Simulation summary

a shorted capacitor of polar (Pca21) HfO2 (001) between Pt(110) electrodes, 8 cation planes thick, fcc Pt strained to fit the film, abrupt single-domain model, polarization counted from cubic fluorite, polarized from bottom to top, with one O moved from the film's outermost layer into the electrode at the bottom interface, one per 79 Å², neutral cell by LDA on r2SCAN+rVV10 geometries (remark: the same calculation in r2SCAN+rVV10 missed its lab check; the electrode is strained by up to 6.2%; an electrode reconstructed; the defect may be spread over several sites; includes a change in the film far from the defect) -> reaction energy for oxygen transfer from the film into the electrode 3.14 eV
Pca2_1 ZrO2(001) ferroelectric capacitor with CoAl(110) top and bottom electrodes in short circuit, 8 cation planes thick, CsCl-type CoAl strained to fit the film, abrupt single-domain model, polarization counted from cubic fluorite, polarized from bottom to top, with one O moved from the film's outermost layer into the electrode at the bottom interface, one per 80 Å², neutral cell by PBEsol on r2SCAN+rVV10 geometries (remark: the same calculation in r2SCAN+rVV10 missed its lab check; the electrode is strained by up to 6.5%; an energy is sensitive to spin) -> reaction energy for oxygen transfer from the film into the electrode 3.07 eV